DFT results

[r²SCAN with spin–orbit coupling] alpha-NaOH in Cmcm, p-type conduction: 600 K Seebeck coefficient when doped to 1e+18 carriers per cubic centimeter = 832 μV/K, 600 K Seebeck coefficient when doped to 1e+19 carriers per cubic centimeter = 634 μV/K, 600 K Seebeck coefficient when doped to 1e+20 carriers per cubic centimeter = 437 μV/K, 600 K Seebeck coefficient when doped to 1e+21 carriers per cubic centimeter = 245 μV/K